First-principles data

Within PBEsol on r2SCAN+rVV10 geometries, a free-standing (011) film of 8 cation layers cut from monoclinic (P21/c) HfO2 (with 1 NH3 taken up on each face per 37 Å² cell) (remark: not checked against measurements; sensitive to the arrangement of H) is found to have a magnitude of the difference between its faces' vacuum levels of 0.01 eV. Within LDA on r2SCAN+rVV10 geometries, a vacuum-separated ZrO₂ (110) slab containing 8 cation planes and constructed from the non-centrosymmetric orthorhombic structure (space group Pca2_1) (c as the polar axis, uptake of 3 HCl per surface in a 37 Å² cell) (remark: not checked against measurements; sensitive to the arrangement of H) is found to have a magnitude of the difference between its faces' vacuum levels of 0.01 eV. an M-phase (P21/c) Hf₀.₅Zr₀.₅O₂ (-111) film with 8 layers of metal ions and vacuum on both sides (interleaved Hf and Zr planes, top and bottom surfaces each with 4 H₂O adsorbed per 44 Å² cell) was studied in r2SCAN on r2SCAN+rVV10 geometries (remark: not checked against measurements; some molecules are loosely bound and turn easily; sensitive to the arrangement of H), where its magnitude of the difference between its faces' vacuum levels equals 0.05 eV.